compound & space group & system & experiment & functional & remark & surface energy [J/m²] \\
\hline
NiCu11Ge3Sb & P21/m & (20-1) surface, no spin & - & r²SCAN & - & 1.0 \\
B-Nb2O5 & C2/c & (001) surface & - & r²SCAN & - & 0.9 \\
orthorhombic SiTe2 (silicon ditelluride) & Fdd2, No. 43 & (110) face & - & r2SCAN+rVV10 & - & 0.4 \\
rhombohedral HfZn & R-3m, No. 166 & (0001) face & - & r²SCAN & - & 1.8 \\
orthorhombic Fe2NiSi3 & Cmmm, No. 65 & (100) face & - & r²SCAN & - & 1.4 \\
orthorhombic RuSO4 & Cmcm, No. 63 & (001) face & - & r²SCAN & may be polar & 0.5 \\
La3Ga5SiO14 & P3 & (3-2-11) surface & - & r²SCAN & - & 1.2 \\
hexagonal KNbSe2 & P63/mmc, No. 194 & (0001) face & - & r2SCAN+rVV10 & - & 0.7 \\
TiO2 & C2/m & (11-1) surface & TiO2 (rutile, P42/mnm): mean surface energy = 2.2 J/m² (surface enthalpy) & r²SCAN & - & 1.0 \\
orthorhombic MgBeGeO4 & Pnma, No. 62 & (111) face & - & r²SCAN & - & 1.6 \\
tetragonal ZrFe4P2 & P42/mnm, No. 136 & (211) face & - & r²SCAN & - & 1.7 \\
tetragonal Zn3BeS4 & I-42m, No. 121 & (110) face & - & r²SCAN & - & 0.6 \\